When Ga1 Rb1 Sn3 in #107 is calculated with r2SCAN+rVV10, the shear modulus is 17 GPa and the Young's modulus is 45 GPa. When RbGdW2O8 in C2/c is calculated with r2SCAN+U+rVV10, the shear modulus is 51 GPa and the Young's modulus is 133 GPa. We ran r2SCAN+U on Ba7SrCu24O32 in Fmmm and found that its shear modulus is 41 GPa and its Young's modulus is 108 GPa. We ran DFT (r2SCAN) on B2 Lu1 Ru1 in #62 and found that its shear modulus is 125 GPa and its Young's modulus is 312 GPa. We ran DFT (r2SCAN) on MgIr2B2 in Fddd and found that its shear modulus is 56 GPa and its Young's modulus is 152 GPa. We ran r2SCAN+rVV10 on As1 Bi2 Se1 in #166 and found that its shear modulus is 14 GPa and its Young's modulus is 38 GPa. When BiMg2O4 in Fd-3m is calculated with DFT (r2SCAN), the shear modulus is 44 GPa and the Young's modulus is 119 GPa. We ran DFT (r2SCAN) on Mn2 Rh1 Te6 in #14 and found that its shear modulus is 31 GPa and its Young's modulus is 76 GPa. In experiments on Zr (P63/mmc), the shear modulus is 34.3 GPa. In experiments on Zr (hcp, P63/mmc), the Young's modulus is 98 GPa. We ran DFT (r2SCAN) on Zr in #225 and found that its shear modulus is 33 GPa and its Young's modulus is 89 GPa. We ran DFT (r2SCAN) on La2 O9 Si1 Ti2 in #14 and found that its shear modulus is 60 GPa and its Young's modulus is 156 GPa. We ran DFT (r2SCAN) on Br1 Ca2 Co2 in #194 and found that its shear modulus is 26 GPa and its Young's modulus is 66 GPa. When Ir3 Se8 in #148 is calculated with r2SCAN+rVV10, the shear modulus is 66 GPa and the Young's modulus is 162 GPa. When F2 Mg3 Nb4 O12 in #166 is calculated with DFT (r2SCAN), the shear modulus is 78 GPa and the Young's modulus is 196 GPa. We ran DFT (r2SCAN) on Ba6SrZr(BO3)6 in R-3 and found that its shear modulus is 35 GPa and its Young's modulus is 89 GPa. We ran DFT (r2SCAN) on ordered Hf2.5Zr0.5C2 in #12 and found that its shear modulus is 99 GPa and its Young's modulus is 251 GPa. When In1 La2 Pt2 in #127 is calculated with DFT (r2SCAN), the shear modulus is 31 GPa and the Young's modulus is 83 GPa.